Simulation summary

According to PBE0-D3(BJ), gaseous AlBr2Cl has an Al–Br(ligand) bond length at the Al centre of 2.223 Å, an Al–Cl(ligand) bond length at the Al centre of 2.072 Å, an IAO charge on the central Al of 0.90 e and a Bader partial charge on the central aluminum atom of 2.34 e.
At the RPBE ΔSCF on r2SCAN+rVV10 geometries level, a surface Ti atom (bonded to 5 N, and to N of the adsorbate; 0.2 Å above the adsorbate-free surface's top heavy atom) beside intact adsorbed NH2 on bare (100) face of TiN (adsorption density 0.86 nm⁻²) (remark: its lab check passed, but had no case like this; its calibration, in a metal, may not carry over) shows a Ti 2p3/2 core-electron binding energy (CEBE) from EF on a scale anchored to one measured line of 455.30 eV.
At the r2SCAN+rVV10 level, the reaction N-H* + Si3H8 → N-SiH2(SiH3)* + SiH4 on amorphous Si₃N₄ film surface with NH₂ and NH site densities of 4.3 and 4.3 nm⁻², respectively (slab cell with a surface area of 1.16 nm²) (remark: this method missed its lab check on barriers; its edge-sharing tetrahedra may be unusually reactive; one patch of a glass that a learned potential made; other bonds change too; the saddle may be that of another motion; the slab has a lower form) shows an activation energy from the adsorbed state of 1.28 eV and a TS energy relative to separated reactants of 0.68 eV.
At the rev-vdW-DF2 level, the reaction NiF* → Ni* + F* on Ni-terminated δ-Ni2Si(100) (axes b < a < c) (remark: this method missed its lab check; the saddle is mainly another motion than the bond's breaking) shows an activation energy from the adsorbed reactant of 0.16 eV.
At the r2SCAN-D4/SMD//B3LYP-D4 level, the aqueous cleavage of the Si-Cl bond of Si(OSiH3)2(OH)-Cl (a cluster model of SiO2 with leftover Cl) by water (microsolvated by 3 additional waters, in pure water, direct adduct-free channel, not the lowest channel located) (remark: this method missed its lab check) shows a Δ‡G at 25 °C (greatest increase from the reactants or any preceding local minimum) of 45.4 kJ mol⁻¹.
At the r2SCAN+rVV10 level, the removal of one surface atom as PF3(g) on InP(110) slab with 6.1 HF per nm² adsorbed on its originally bare surface (A = 1.47 nm² per surface cell) (remark: not checked against measurements; an upper bound) shows a lowest removal energy found among the sites, with any ligands supplied by the surface of 2.55 eV.
At the PBEsol + Landauer transport level, the hcp Ru(0001) / 7 atomic planes of N-terminated rock-salt TiN(111) / hcp Ru(0001) junction (listed from the bottom up, matched at 9:7:9 surface cells, strained by up to 1.6%, each crystal's close-packed rows turned from the last one's by 19° then 19°) (remark: the same calculation in r2SCAN missed its lab check on sharp joins of pure metals; an idealized interface) shows a specific resistance of 1.83 fΩ m², a mean electron reflection probability of 75.7 % and a G/A (Landauer) of 0.4133 ×10¹⁵ S/m².
According to HSE06, Rh₂YSi₂ (I4/mmm, tetragonal) (remark: not checked against measurements) has a specific Sharvin conductance, (001) plane of 0.563 ×10¹⁵ S/m², a specific Sharvin conductance, (100) plane of 0.402 ×10¹⁵ S/m², a specific Sharvin conductance, (110) plane of 0.386 ×10¹⁵ S/m², a specific Sharvin conductance, (101) plane of 0.426 ×10¹⁵ S/m², a specific Sharvin conductance, (111) plane of 0.410 ×10¹⁵ S/m² and an average Sharvin conductance per unit area over all plane orientations of 0.457 ×10¹⁵ S/m².
According to transition-state theory on HSE06-D3(BJ)//r2SCAN+rVV10, MoO2Cl2 adsorbed on a full inhibitor layer of acetic acid (bound by AcOH + OH* → C2H3O2* + H2O; 3.4 per nm²), less one molecule per cell, on model native oxide of W: a-WO₃, 4.1 OH nm⁻² (supercell area 1.46 nm², p_gas = 10 Pa) (remark: not checked against measurements; one patch of a glass that a learned potential made; with estimated vibrations) has a log10(equilibrium coverage) of the molecularly adsorbed species at 400 °C, as a fraction of sites and with reactions neglected of -6.0.
At the ωB97X-D3(BJ) level, the gas-phase reaction Mo(CO)5 + SiH3OH → MoH(OSiH3)(CO)5 (second reactant: a molecular model of a lone silanol, in its smallest model; surface modeled: silica) shows a product H-O distance for the bond that was broken of 3.64 Å, a BO_Mayer(H–O) of the broken bond in the product of 0.00, a length of the newly formed Mo–H bond in the product of 1.72 Å, a product Mayer bond order for the newly created Mo–H bond of 0.69, a length of the newly formed Mo–O bond in the product of 2.08 Å and a product Mayer bond order for the newly created Mo–O bond of 0.69.
At the r2SCAN with spin–orbit coupling + Boltzmann transport with a constant mean free path level, YCu2Sn2 (P4/nmm) (r2SCAN structure) (remark: the same calculation in r2SCAN missed its lab check) shows an apparent carrier concentration from the magnitude of the mean Hall coefficient at 295 K of 2.63 ×10²² cm⁻³ and a Hall mobility μH at 295 K per nanometer of mean free path of 1.42 cm²/(V s).
At the rev-vdW-DF2//r2SCAN+rVV10 level, the removal of one surface atom as SiCl2(g) on Cl/Si₀.₅Ge₀.₅(100)-(2×1) (one Cl per dimer atom) + 13.1 O(ads) per nm² (A = 1.23 nm² per surface cell) (remark: not checked against measurements; a rebuilt layer, which a real surface needn't reach; an upper bound; one random arrangement of the alloy) shows a lowest removal energy found among the sites, with any ligands supplied by the surface of 3.96 eV.